First-principles data

Formula & Space group & Method & Remark & Result \\
\hline
ordered Na0.5Li0.5BeSb & P-3m1 & DFT-PBEsol & - & K0 39 GPa \\
Ga2Se5 & I4/m & DFT-r2SCAN & doubtful & hole effective mass (harmonic mean over directions) 0.655 m0 \\